Calculations on CCoGaLa2 in P4/mmm with DFT (r2SCAN) yield a largest magnetic moment from the spin density integrated over an atomic sphere of 1.38 μB.

With DFT (r2SCAN), we obtain for AlAs2Ni7Sb2 in I4/mmm a L* value of 83, a CIELAB a* of 0.00, a b* (CIELAB color) of 4 and a C* (CIELAB color) of 4.

With r²SCAN shifted to the HSE06 gap, we obtain for Ba2Ag(BO3)2 in C2/m a direct absorption onset at α = 10 μm⁻¹ of 2.06 eV and an ideal solar cell efficiency for a 0.5 μm thick absorber with direct absorption only of 20.6 %.

Calculations on MgO4V2 in P-1 with r²SCAN+U yield a 24 component of the elastic stiffness tensor in Voigt notation of 24.1 GPa, a 25 component of the elastic stiffness tensor in Voigt notation of -0.2 GPa, a 26 component of the elastic stiffness tensor in Voigt notation of 21.1 GPa, a 34 component of the elastic stiffness tensor in Voigt notation of 12.2 GPa, a 35 component of the elastic stiffness tensor in Voigt notation of -2.8 GPa and a 36 component of the elastic stiffness tensor in Voigt notation of -3.0 GPa.

Calculations on B4PdSc in Pbam with DFT (r2SCAN) yield an average Bader volume of Sc of 9.8 Å^3, an average Bader volume of Pd of 14.0 Å^3 and an average Bader volume of B of 8.7 Å^3.

With DFT (r2SCAN), we obtain for Ba2HO6Pu in P1 a conduction-band effective mass at 6° from the a axis of 12 m0 and an electron effective mass at 10° from the normal to the ac plane of 46 m0.

With DFT (r2SCAN), we obtain for Ni2YZr in Amm2 a ρ × λ (worst axis) of 15.0 ×10⁻¹⁶ Ω m².

Calculations on C4H12Cl2CoN20 in P4nc with r²SCAN+rVV10 yield a Co-site Vzz of -4.60 ×10²¹ V/m², an asymmetry parameter η of the Co EFG tensor of 0.00, a Co quadrupolar coupling magnitude of 46.7 MHz, a highest-frequency Co NQR line of 10.0 MHz, a C-site Vzz of 1.22 ×10²¹ V/m² and an asymmetry parameter η of the C EFG tensor of 0.95.

With DFT (r2SCAN), we obtain for iridium(IV) selenide in C2/m an Ir 5d orbital occupancy per atom of 7.7, a centroid of the occupied Ir 5d PDOS (EF = 0) of -3.41 eV, a Se 4p orbital occupancy per atom of 4.2 and a centroid of the occupied Se 4p PDOS (EF = 0) of -4.48 eV.

Calculations on BSe5Ta4 in C2/m with DFT (r2SCAN) yield a 44 component of the elastic stiffness tensor in Voigt notation of 56.3 GPa, a 55 component of the elastic stiffness tensor in Voigt notation of 43.4 GPa, a 66 component of the elastic stiffness tensor in Voigt notation of 50.5 GPa, a 15 component of the elastic stiffness tensor in Voigt notation of 3.0 GPa, a 25 component of the elastic stiffness tensor in Voigt notation of -11.7 GPa and a 35 component of the elastic stiffness tensor in Voigt notation of -17.6 GPa.

With r²SCAN+rVV10, we obtain for GaSe3Th4 in Pm-3m a mean atomic volume of 26.6 A^3/atom.

Calculations on PaRb4S12U3 in Im-3m with r²SCAN+rVV10 yield a largest magnetic moment from the spin density integrated over an atomic sphere of 1.19 μB.